Simulation summary

an O vacancy near the interface of orthorhombic Hf0.5Zr0.5O2(100) on amorphous SiO2, 1.8 Å into the amorphous SiO2 from interface 1, total charge 0, reaction: Si-Si + HF → Si-F + H-Si by r²SCAN (remark: one path at one site in one model; an end point may not be fully relaxed; may include a change elsewhere in the stack; not checked against measurements) → energy of the initial state relative to the neutral site alone and HF in the gas -0.49 eV, energy of the transition state relative to the neutral site alone and HF in the gas 1.14 eV
V_O near the a-SiO$_2$/β-Ga$_2$O$_3$($\bar{2}$01) interface, 5.1 Å into the amorphous SiO2 from interface 1, total charge 0, reaction: Si-Si + HF → Si-F + H-Si by r²SCAN (remark: one path at one site in one model; an end point may not be fully relaxed; not checked against measurements) → energy of the initial state relative to the neutral site alone and HF in the gas 0.02 eV, energy of the transition state relative to the neutral site alone and HF in the gas 1.34 eV, energy of the final state relative to the neutral site alone and HF in the gas -1.63 eV
intact Ga–O bond close to the SiO$_2$/polar-face GaN interface, 0.0 Å into the GaN from interface 1, the Ga face, (0001), of GaN against SiO2, total charge 0, reaction: among the atoms of Ga-O + HF, a step that breaks Ga-O, Ga-F and O-H and forms Ga-F, Ga-O and O-H by r²SCAN+rVV10 (remark: one path at one site in one model; may include a change elsewhere in the stack; not checked against measurements) → energy of the initial state relative to the neutral site alone and HF in the gas -1.27 eV, energy of the final state relative to the neutral site alone and HF in the gas -1.93 eV
a regular Al-O bond near the interface of amorphous Al2O3 on SnO(001), 0.4 Å into the amorphous Al2O3 from interface 1, total charge 0, reaction: Al-O + HF → Al-F + H-O by HSE06+D3(BJ) (remark: one path at one site in one model; the bonds that change differ from those named; an end point may not be fully relaxed; may include a change elsewhere in the stack; the path dips below its start; not checked against measurements) → energy of the initial state relative to the neutral site alone and HF in the gas 0.03 eV
intact Si-O bond near the HfO$_2$/SiO$_2$/Si(110) interface, 1.0 Å into the amorphous SiO2 from interface 1, the upper (110) face of Si against SiO2, total charge 0, reaction: among the atoms of Si-O + HF, a step that breaks O-H and F-H and forms O-H, Si-F, O-Hf and Si-F by r²SCAN (remark: one path at one site in one model; not checked against measurements) → energy of the initial state relative to the neutral site alone and HF in the gas -0.12 eV, energy of the final state relative to the neutral site alone and HF in the gas 0.34 eV